We ran HSE06 on r2SCAN geometries on an In atom (bonded to 5 O at 2.03 to 2.23 Å) in low-density amorphous structure of InGaZnO4 at 4.75 grams per cubic centimetre (defect-free, melt-quenched sample 2) (remark: such values missed their lab check, which had only other elements; a learned potential made the glass) and found that its quadrupole coupling C_Q of ¹¹⁵In is 433 MHz.